DFT results

TaMo2N3 in P-31m, (10-10) surface, 4.3 Å film by DFT-PBEsol -> density of states within about 0.2 eV of the Fermi level 0.579 states/eV per atom
ZnPdYb, slab model of the (001) surface, thickness t ≈ 8 Å by DFT-HSE06 -> density of states within about 0.2 eV of the Fermi level 0.389 states/eV per atom
trigonal Ta10Ge7 in P-31m, (10-10) face, 13.4 Å thick film by DFT-HSE06 -> density of states within about 0.2 eV of the Fermi level 0.460 states/eV per atom
monoclinic Sn4AuSb2 in C2/m by v2-sregTM -> density of states within about 0.2 eV of the Fermi level 0.392 states/eV per atom